Calculated properties

r²SCAN gives NbMnRu₂ in P4/mmm, tetragonal a total magnetic moment per atom of 1.00 μB per atom. mBEEF predicts that AuAlSe₂ in P2/c, monoclinic (remark: doubtful: it includes the strain energy of another functional's geometry) has a ΔHf of -0.56 eV per atom.